Simulation summary

When monoclinic Sc8As4Se3 (C2/m, No. 12) is calculated with DFT-r2SCAN, the net magnetization is 0.00 μB/atom.
When rhombohedral InSbSe2 (R-3m, No. 166) is calculated with r²SCAN+rVV10, the net magnetization is 0.00 μB/atom.
We ran DFT-r2SCAN on orthorhombic NiZrSi (Pnma, No. 62) and found that its net magnetization is 0.00 μB/atom.
When triclinic GaSiO3 (P1, No. 1) is calculated with DFT-r2SCAN, the net magnetization is 0.00 μB/atom.
We ran DFT-r2SCAN on cubic Co6La12Li (Im-3, No. 204) and found that its net magnetization is 0.03 μB/atom.
We ran DFT-r2SCAN on rhombohedral Re2NiSr4O12 (R-3m, No. 166) (remark: the magnetic order is undecided) and found that its net magnetization is 0.00 μB/atom.
We ran r²SCAN+U on CaFe3Si4O12 (C2) and found that its net magnetization is 0.00 μB/atom.
We ran r²SCAN+rVV10 on tetragonal TlInSe2 (I4/mcm) and found that its net magnetization is 0.00 μB/atom.
When hexagonal CuTbGe (P63mc, No. 186) is calculated with DFT-PBEsol (remark: 4f moments left out), the net magnetization is 0.00 μB/atom.
We ran r²SCAN+rVV10 on monoclinic ordered ZnSnSb0.5As1.5 (C2, No. 5) and found that its net magnetization is 0.00 μB/atom.
We ran DFT-r2SCAN on Sr3Zr2O7 (Cmcm) and found that its net magnetization is 0.00 μB/atom.
When trigonal Al4Fe3Mn2 (P-3m1, No. 164) is calculated with DFT-r2SCAN, the net magnetization is 1.49 μB/atom.
We ran DFT-r2SCAN on orthorhombic Ba(OH)Br (barium hydroxide bromide) (Pnma, No. 62) and found that its net magnetization is 0.00 μB/atom.
When tetragonal Pd2SeI2 (I41/amd, No. 141) is calculated with optB86b-vdW, the net magnetization is 0.00 μB/atom.
We ran DFT-r2SCAN on LiSiBO4 (I-4) and found that its net magnetization is 0.00 μB/atom.
When Rb2K2OBr2 (I4/mmm) is calculated with r²SCAN+rVV10, the net magnetization is 0.00 μB/atom.
When monoclinic GaCdAgTe3 (Cc, No. 9) is calculated with r²SCAN+rVV10, the net magnetization is 0.00 μB/atom.
We ran DFT-r2SCAN on Ca4SeS3 (Pm-3m) and found that its net magnetization is 0.00 μB/atom.
When rock-salt ScS (Fm-3m) is calculated with DFT (LDA), the net magnetization is 0.00 μB/atom.
We ran DFT-r2SCAN on tetragonal Al2TeSe2 (I41md, No. 109) and found that its net magnetization is 0.00 μB/atom.
We ran r²SCAN+rVV10 on mullite-type Al5O9B and found that its net magnetization is 0.00 μB/atom.
We ran r²SCAN+rVV10 on zinc gallium oxide spinel and found that its net magnetization is 0.00 μB/atom.
We ran DFT-r2SCAN on orthorhombic PdBa3Sb2 (Pnma, No. 62) and found that its net magnetization is 0.00 μB/atom.
When Ga3Te (R-3m) is calculated with r²SCAN+rVV10, the net magnetization is 0.00 μB/atom.